DFT results

We ran GW (G0W0@r2SCAN) on Mg2TeI2 in R-3m (start: r²SCAN) and found that its calculated electronic band gap is 3.1 eV.
When trigonal Al₂NbTi₃C₂ in #156 is calculated with PBEsol, the mean atomic volume is 14 Å³/atom.
When a neutral N vacancy in MgAl2GeN4 in Pmn21 is calculated with r2SCAN with the RPA's correction, the formation energy of a neutral N vacancy including the random phase approximation correction is 4.88 eV.
When Mg4Te3Se in P-4m2 is calculated with HSE06, the calculated Eg (direct) is 3.06 eV.
We ran r²SCAN on tetragonal Ta₂La₃N₆ in #139 and found that its heat of formation is -1.6 eV atom⁻¹.
When tetragonal ordered BeTe₀.₇₅Se₀.₂₅ in #115 is calculated with r²SCAN, the shear modulus is 45 GPa and the elastic modulus (E) is 110 GPa.
When the (302) surface plane of orthorhombic Rh₂CaO₄ in #62 is calculated with r2SCAN+rVV10, the E_surf is 2.1 J/m2.
We ran HSE06 on orthorhombic In₂MgCu₂S₅ in #21 and found that its calculated Eg (direct) is 1.54 eV and its calculated Eg (with SOC) is 1.53 eV.
We ran RPBE on the (001) surface of Sr3GaGe3 in Imm2 and found that its H adsorption energy (RPBE) is -0.18 eV, its *OH adsorption energy ΔE from RPBE is -1.57 eV and its difference in adsorption energy (H minus OH) calculated with the RPBE functional is 1.39 eV.
We ran r²SCAN on MnV2O4 in I41/amd and found that its calculated Eg (direct) is 0.52 eV.
When the (0001) surface plane of rhombohedral Ba₂SrP₂O₈ in #166 is calculated with r²SCAN, the electron affinity χ from a semilocal functional is -2.05 eV and the ionization potential (semilocal DFT) is 4.08 eV.
We ran r²SCAN on orthorhombic ZnNd₃N in #62 and found that its shear modulus is 39 GPa and its elastic modulus (E) is 99 GPa.
We ran r²SCAN on the (010) surface plane of monoclinic BiSrO₃ in #14 (remark: about 0.4 eV less on a face of like energy) and found that its electron affinity χ from a semilocal functional is 4.16 eV and its ionization potential (semilocal DFT) is 4.88 eV.
When orthorhombic Hf₄CaN₆ in #63 is calculated with HSE06, the magnetic moment per atom is 0.0 μ_B/atom.
When the (010) surface plane of orthorhombic Zn₂MgO₃ in #44 is calculated with the study of adsorption in HSE06 (starting from r2SCAN's structures), the CO adsorption energy (HSE06) is -0.31 eV.
When the (105) surface plane of tetragonal Ir₂SrGe₂ in #139 is calculated with PBEsol, the work function is 3.4 eV.